monoclinic Ga3TeSeS (space group Cm), two-dimensional structure, 2 ML
functional: MS1
remark: doubtful
valence band maximum below the vacuum level: 5.01 eV

tetragonal PtLa2N2 (space group I4/mmm), (110) face, 10.5 Å thick film
functional: r²SCAN+rVV10+SOC
valence band maximum below the vacuum level: 2.80 eV

orthorhombic Pd2LuSi (space group Pnma), Bi substitutional on Si (Bi_Si), 1 out of 8
functional: DFT (r2SCAN)
mean density of states in a window of roughly ±0.4 eV centred on EF: 0.362 states/eV per atom

tetragonal GaIn4P5 (space group I-4)
functional: DFT (PBEsol)
electron band mass: 0.06 m_e

tetragonal V3B2 (space group P4/mbm), Te substitutional on B (Te_B), 1 out of 12
functional: DFT (r2SCAN)
lattice parameter a: 5.818 angstrom
cell length c: 3.070 angstrom
average distance from the dopant atom to the nearest neighboring atom: 2.178 angstrom
atomic volume change ΔΩ/Ω0: 6.393 %

Hf2Au3Cu (space group P4mm), (110) surface, 7.4 Å film
functional: DFT (r2SCAN)
mean density of states in a window of roughly ±0.2 eV centred on EF: 0.469 states/eV per atom

orthorhombic Ga2InTlPd8Nb4 (space group Fmmm)
functional: DFT (r2SCAN)
enthalpy of formation: -0.34 eV per atom

monoclinic ZrSrO3 (space group C2/c), (010) face, 10.0 Å thick film
functional: hybrid DFT (HSE06)
average distance from each atom to its closest neighbor: 2.050 angstrom
geometric slab thickness excluding atomic radii: 8.314 angstrom
minimum interatomic distance: 1.897 angstrom

tetragonal Al2Zn2Ca (space group P4/nmm), (110) face, 4.1 Å thick film
functional: DFT (r2SCAN)
mean density of states in a window of roughly ±0.2 eV centred on EF: 0.484 states/eV per atom

tetragonal Ag4CoSc5 (space group P4/mmm)
functional: MACE-MPA-0 (machine-learned potential)
lowest zone-centre optic mode frequency (negative when imaginary): 44.95 cm-1

monoclinic Sn3TiS8 (space group P2/m), two-dimensional structure, 2 ML
functional: rev-vdW-DF2
theoretical band gap: 0.41 eV

monoclinic Sn2Cu9Sb (space group C2/m), Ag substitutional on Cu (Ag_Cu) (site 1 of 4), 1 out of 36
functional: DFT (PBEsol)
energy of substitution: 0.24 eV

HfWRuC (space group P-6m2), neutral H interstitial, 32-atom cell
functional: DFT (PBEsol)
mean density of states in a window of roughly ±0.4 eV centred on EF: 0.502 states/eV per atom

monoclinic Cu9Sc2Ca (space group C2/m)
functional: HSEsol
remark: doubtful: the k-mesh, or the interpolation on it, may be too coarse
mean density of states in a window of roughly ±0.4 eV centred on EF: 0.469 states/eV per atom

monoclinic MoNa2Cl2F4 (space group C2/m)
functional: DFT (PBEsol)
remark: doubtful: the cell and its end members may not have kept one structure
ΔE_mix vs. P-31m Na2MoF6 and P-31m Na2MoCl6: -36.59 meV atom⁻¹

orthorhombic Pt5Rh2Ag2 (space group Imm2)
functional: DFT (r2SCAN)
theoretical band gap: 0.00 eV